r2SCAN+rVV10 run on Ru(0001) (clean surface), reaction HfCp(OMe)3 → C8H13HfO3* + H* (by C-H scission; HfCp(OMe)3 = (cyclopentadienyl)trimethoxohafnium) at a full inhibitor layer of (dimethylamino)trimethylsilane (bound by SiMe3(NMe2) → SiC5H14N* + ½ H2; 1.9 per nm²), less one molecule per cell,, 1.57 nm² of surface per supercell (remark: an unconfirmed saddle) finished: q_Bader of the reacting Ru atom at the transition state = 0.07 e, q_Bader of the reacting C atom at the transition state = -0.27 e, q_Bader of the reacting H atom at the transition state = -0.02 e